NiNb2O6 (P42/mnm); DFT-r2SCAN; magnetization M 0.0 Bohr magnetons per atom
TiIrSn (F-43m); r2SCAN+rVV10; magnetization M 0.3 Bohr magnetons per atom
NaCl-type praseodymium monophosphide; r2SCAN+rVV10 (remark: 4f moments left out); magnetization M 0.0 Bohr magnetons per atom
Y11NiAl20O48 (F222); DFT-r2SCAN (remark: the magnetic order is undecided); magnetization M 0.0 Bohr magnetons per atom
ScAu4 (I4/m); DFT-r2SCAN; magnetization M 0.0 Bohr magnetons per atom
K2CuP (Cmcm); DFT-r2SCAN; magnetization M 0.0 Bohr magnetons per atom
RhSn6Ir3S6 (R-3); DFT-r2SCAN; magnetization M 0.0 Bohr magnetons per atom
Cu4Ga (I4/m); DFT-r2SCAN; magnetization M 0.0 Bohr magnetons per atom
Pr2C2Te (C2/c); DFT-r2SCAN (remark: 4f moments left out); magnetization M 0.0 Bohr magnetons per atom
Bi3Nb12WO36 (P1); DFT-r2SCAN (remark: the magnetic order is undecided); magnetization M 0.1 Bohr magnetons per atom
YZnAsO (P4/nmm); DFT-r2SCAN; magnetization M 0.0 Bohr magnetons per atom
Hf2TaMn3 (Pbcm); r2SCAN+rVV10 (remark: the magnetic order is undecided); magnetization M 0.0 Bohr magnetons per atom